Calculated properties

AlAu3O6 in P-1 by r2SCAN meta-GGA (remark: doubtful) → effective mass of electrons 1.13 m₀
GaAl2BN4 in P2/m by SCAN → effective mass of electrons 0.41 m₀